First-principles data

With r2SCAN+rVV10, we obtain for Ga(Mo) in 2H-MoTe2 (remark: this charge state isn't settled) a Bader charge of the Ga atom (defect charge +1) of 0.45 e, a Bader charge of the Ga atom (defect charge 0) of 0.59 e and a Bader charge of the Ga atom (defect charge -1) of 0.69 e.

Calculations on a top Ga atom (originally bonded to 5 F) carrying 1 PMe3 on GaF3 in the amorphous phase (1.39 nm² surface cell) with r2SCAN+rVV10 (remark: a state may be metastable; one site of one small amorphous model) yield a Bader charge of the Ga atom of 1.89 e, a total Bader charge of the ligands of 0.51 e, an outward displacement of the Ga atom of 0.24 Å, a length of the Ga atom's shortest bond to the surface of 1.85 Å and a number of the Ga atom's remaining bonds to the surface of 3.